| Compound | Symmetry | Theory | Remark | E_f [eV/atom] |
|---|---|---|---|---|
| La4Al3Cd | C2/m | PET-OMAD-S (machine-learned potential) | - | -0.43 |
| Ag3CuAl4 | Pmmm | PET-OMat-S (machine-learned potential) | - | -0.04 |
| LaAg2Sn2 | I4/mmm | PET-OMat-S (machine-learned potential) | - | -0.45 |
| Ti2TaMo5 | P4_2/mmc | PBEsol | - | -0.11 |
| Ti5CoZn4 | P4/mmm | HSE06 | - | -0.12 |
| Nb2Co2GaSb | I-42d | SCAN | doubtful: it includes the strain energy of another functional's geometry | -0.48 |
| HfTa2N | Cmc21 | PBEsol | - | -0.83 |
| TaMn4PtC2 | Immm | MACE-MPA-0 (machine-learned potential) | - | -0.24 |
| Ir4HgTl3 | P4/mmm | PBEsol | - | 0.57 |
| Zr4MnPdP2 | Pm | r2SCAN | doubtful: it includes the strain energy of another functional's geometry | -0.92 |
| MoNb2WSe8 | Pmm2 | rVV10 | - | -0.65 |
| Na5PO4Te | P4/nmm | MACE-MPA-0 (machine-learned potential) | - | -1.93 |
| Ag2ZnSiO4 | I-4 | BEEF-vdW | doubtful: it includes the strain energy of another functional's geometry | -1.48 |
| K2Mg2SbBi | P4mm | LDA | - | -0.61 |
| GdNiPb2 | P4/nmm | PET-OMat-S (machine-learned potential) | - | -0.31 |
| TaVAl6 | Cmmm | BEEF-vdW | doubtful: it includes the strain energy of another functional's geometry | -0.31 |
| Mo4Rh8Co3Ni | Cm | BEEF-vdW | doubtful: it includes the strain energy of another functional's geometry | -0.14 |
| Ag2In | C2/m | MACE-MPA-0 (machine-learned potential) | - | -0.03 |
| Mg3CdTi4N8 | P1 | PBEsol | - | -1.23 |
| Zr4MoN4 | I4/m | r2SCAN | - | -1.63 |
| BaSb3 | P2_1/c | r2SCAN | - | -0.60 |
| Zr4PbSiN2 | P2/m | HSE06 | - | -1.06 |
| TiTa2W6 | P-31m | SevenNet-0 (machine-learned potential) | - | -0.23 |
| C5H8NO3PSe | P21/c | PBEsol+D3 | doubtful: it includes the strain energy of another functional's geometry | -0.57 |